Computed values

[r²SCAN] Cu3NbO4 (I-42m), (101) surface (remark: perhaps lowered by a distortion): surface energy per unit area = 0.3 J/m²
[r²SCAN] Ta5Ru6Rh (123) (Immm, #71): surface energy per unit area = 2.5 J/m²